DFT results

Crystal, Symmetry, Case, Functional, Result
ScAl7O12, No. 146, -, DFT-r2SCAN, mass density 3.99 g cm⁻³; energy relative to competing phases 40 meV/atom; energy of cohesion 6.50 eV atom⁻¹
Li2Sr3B26, Cmmm, compare: mixture, LDA against the same mixture relaxed again, LDA energy relative to the mixture of competing phases 42 meV/atom